First-principles data

When ZrSi6 (Cmcm) is calculated with DFT (r2SCAN), the energy of formation is -0.2 eV/atom.

We ran DFT (r2SCAN) on Ba2Ir2S5 (P1) and found that its energy of formation is -1.2 eV/atom.

When Be3ZnO4 (I-42m) is calculated with DFT (r2SCAN), the energy of formation is -2.6 eV/atom.

We ran DFT (r2SCAN) on Ga3NbB2 (Amm2) and found that its energy of formation is -0.3 eV/atom.

We ran DFT (r2SCAN) on BaGa2GeTe5 (Pc) and found that its energy of formation is -0.7 eV/atom.

We ran DFT (r2SCAN) on Ta3Mo3C (P4/nmm) (no spin) and found that its energy of formation is -0.3 eV/atom.

We ran r2SCAN+rVV10 on WIn2O6 (P321) and found that its energy of formation is -2.1 eV/atom.

We ran r2SCAN+rVV10 on HfPb2O4 (Pbam) and found that its energy of formation is -2.4 eV/atom.

When Mo2Ta2Fe3O12 (P1) is calculated with r2SCAN+U, the energy of formation is -2.2 eV/atom.

When Ru8VHf3Ge4 (Pm-3m) is calculated with DFT (PBEsol), the energy of formation is -0.6 eV/atom.

We ran DFT (r2SCAN) on MgSc2O4 (Cmc21) and found that its energy of formation is -3.5 eV/atom.

We ran r2SCAN+rVV10 on IrHfSiTe6 (P312) and found that its energy of formation is -0.3 eV/atom.

When AlGaAg2O4 (C2/c) is calculated with DFT (r2SCAN), the energy of formation is -1.8 eV/atom.

When Ga3Er2N5 (Pca2_1) (no spin) is calculated with DFT (r2SCAN), the energy of formation is -1.1 eV/atom.

We ran DFT (r2SCAN) on Ba3P2F4 (P4/mmm) and found that its energy of formation is -3.0 eV/atom.

We ran r2SCAN+rVV10 on Te2S5 (P3_121) and found that its energy of formation is 0.0 eV/atom.

We ran DFT (r2SCAN) on CdCs2Ge4 (Fddd) and found that its energy of formation is -0.2 eV/atom.

We ran DFT (PBEsol) on CuAl2-type iron digermanide and found that its energy of formation is -0.2 eV/atom.

When VSc2C2 (P-3m1) (no spin) is calculated with DFT (r2SCAN), the energy of formation is -0.6 eV/atom.

We ran hybrid DFT (HSE06) on CsFeO2 (Pbca) and found that its energy of formation is -1.7 eV/atom.

We ran r2SCAN+U+rVV10 on TiAsO3 (C2/c) and found that its energy of formation is -2.2 eV/atom.

When Tl5Si2 (P21/c) is calculated with DFT (r2SCAN), the energy of formation is 0.0 eV/atom.

We ran DFT (r2SCAN) on SrTeF6 (Fdd2) and found that its energy of formation is -3.0 eV/atom.

When Au2Ta (P4/nmm) is calculated with DFT (r2SCAN), the energy of formation is -0.1 eV/atom.

When BaFe2TiO6 (Cm) is calculated with r2SCAN+U, the energy of formation is -2.5 eV/atom.

We ran DFT (r2SCAN) on Sc2PdO4 (Immm) and found that its energy of formation is -2.7 eV/atom.

We ran DFT (r2SCAN) on CuPd3Ni4 (P4mm) and found that its energy of formation is 0.0 eV/atom.

We ran DFT (r2SCAN) on WN2 (Cm) and found that its energy of formation is -0.2 eV/atom.

When MoV2Se6 (P6_3/mmc) is calculated with vdW-DF-cx, the energy of formation is -0.7 eV/atom.

When Nb2CrSe4 (P-3m1) is calculated with r2SCAN+rVV10, the energy of formation is -0.9 eV/atom.

When Zn4CdTe5 (R3m) is calculated with HSE06+D3, the energy of formation is -0.5 eV/atom.

When MnCoNi3MgO7 (C2/m) is calculated with hybrid DFT (HSE06), the energy of formation is -1.7 eV/atom.